## Ag<sub>2</sub>BeSnSe<sub>4</sub> (space group I-4), F on the Se site (F<sub>Se</sub>), in the growth environment that most promotes this defect
r2SCAN+rVV10 with HSE06 band edges results
formation energy with the Fermi level at midgap: 1.92 eV

## TaNbCSe<sub>2</sub> (space group P3m1)
r2SCAN+rVV10 results
area-normalized exfoliation energy: 25.5 meV/Å²
E<sub>exf</sub>: 49 meV per atom
Fermi-level DOS of the isolated layer: 0.17 per eV per atom
vacuum level difference between the two sides of the monolayer: 0.17 eV
geometric thickness of one layer (without vdW radii): 5.87 Å